Simulation summary

[PET-OMat-S (machine-learned potential)] MgNiTe4 (P21/c): lowest optical phonon at the zone centre (negative if imaginary) = 49.99 cm⁻¹
[DFT-PBE] ordered Hf₀.₅Zr₀.₅N (#12): lowest optical phonon at the zone centre (negative if imaginary) = 117.7 cm⁻¹
[PET-OMat-S (machine-learned potential)] HfTi2N3 (P-3m1): lowest optical phonon at the zone centre (negative if imaginary) = 127.2 cm⁻¹
[SevenNet-0 (machine-learned potential)] W₂Cr₅ (#12): lowest optical phonon at the zone centre (negative if imaginary) = 50.62 cm⁻¹
[PET-OMAD-S (machine-learned potential)] Ta₂NbC₃ (#164): lowest optical phonon at the zone centre (negative if imaginary) = 88.59 cm⁻¹
[DFT-PBE] Fe₂PtPd (#123): lowest optical phonon at the zone centre (negative if imaginary) = 84.21 cm⁻¹
[MACE-MPA-0+D3(BJ) (machine-learned potential)] ScGaO3 (C2/m): lowest optical phonon at the zone centre (negative if imaginary) = 94.21 cm⁻¹
[PET-OMAD-S (machine-learned potential)] ordered PdGe₀.₅Si₀.₅ (#31): lowest optical phonon at the zone centre (negative if imaginary) = 94.58 cm⁻¹